DFT results

When a loss peak (mostly the O-H stretch of weakly hydrogen-bonded OH bonded to Si) in the infrared difference spectrum (after less before, reacting groups only, field normal to the surface, 20 cm-1 line width) of the step O-H* + SiMe3(NMe2) → O-SiMe3* + HNMe2 on α-quartz SiO2(10-10) with a vicinal silanol density of 7.6 nm⁻² (cell area 1.3 nm²) is calculated with r2SCAN+rVV10 (remark: such values missed their lab check in r2SCAN+rVV10; the product may have lower forms), the wave number (harmonic) is 3634 1/cm.